First-principles data

formula & space group & case & theory & remark & CBM depth below vacuum [eV] \\
\hline
Sb6Se4Te5 & C2/m & isolated sheet, 1 layer & LDA & - & 4.7 \\
MoNaKO2F4(100) surface & P4/nmm & 6.0 Å film & HISS & - & 4.2 \\
Sr2AsCl(11-20) surface & R-3m & 4.5 Å film & HISS & - & 2.1 \\
CuP2BiSe6 & R-3 & isolated sheet, 2 layers & HSEsol & - & 3.9 \\
FrMnBr3 & P63/mmc & (10-10) surface, 13.2 Å film & HSE12s & not the ground state & 1.6 \\
Hg2CdSTe2(010) surface & Cmc2_1 & 7.7 Å film & TASK & - & 3.7 \\
AgF2H(11-20) surface & R-3m & 9.2 Å film & PBEsol & - & 4.1 \\
LiBaAlF6 & P312 & (11-20) surface, 10.3 Å film & r2SCAN & - & 1.3 \\